We ran SevenNet-0 (machine-learned potential) on ScGaO3 [C2/m] and found that its B0 is 138 GPa. We ran PET-MAD-S 1.6+D3(BJ) (machine-learned potential) on Hf2SeS3 [Cm] and found that its B0 is 36 GPa. When Si2SnGe [P-4m2] is calculated with DFT (r2SCAN), the B0 is 72 GPa. When VTaO4 [I-4m2] is calculated with SevenNet-l3i5 (machine-learned potential), the B0 is 146 GPa. When ZnSiN2 [P3m1] is calculated with PET-OMat-S (machine-learned potential), the B0 is 162 GPa. We ran PBE+D3(BJ) on NiClI [R3m] and found that its B0 is 27 GPa. We ran DFT (PBE) on ZnAlGaSe4 [I-4] and found that its B0 is 37 GPa. When MgCdZn2S4 [R3m] is calculated with PET-OMAD-S (machine-learned potential), the B0 is 65 GPa. We ran PET-MAD-S 1.6+D3(BJ) (machine-learned potential) on ZrTiS6 [Pm] and found that its B0 is 39 GPa. We ran PET-OMat-S (machine-learned potential) on BaMg2PbSb [Pmm2] and found that its B0 is 33 GPa. We ran PET-OMat-S (machine-learned potential) on NaYAgIn [P4mm] and found that its B0 is 19 GPa. When α-arsenic is calculated with r2SCAN+D3(BJ), the B0 is 44 GPa. In the lab, it shows a bulk modulus of 59 GPa. We ran PET-OMat-S (machine-learned potential) on Co4AlFe3 [Im-3m] and found that its B0 is 177 GPa. When CrMoN2 [P63/mmc] is calculated with PET-OMat-S (machine-learned potential), the B0 is 345 GPa. When Ga4Al2P3Sb3 [Cm] is calculated with MACE-MPA-0 (machine-learned potential), the B0 is 67 GPa. We ran PET-MAD-S 1.6 (machine-learned potential) on Li4Br3Cl [Pm-3m] and found that its B0 is 29 GPa.